Computed values

We ran r²SCAN on bcc Mo Σ5 (210)[001] symmetrical tilt grain boundary with B impurity (substitutional at the most compressed Mo site, one solute per 0.89 nm²) (remark: this method missed its lab check) and found that its solute binding energy relative to an interstitial site in bulk Mo, negative if bound is -1.02 eV.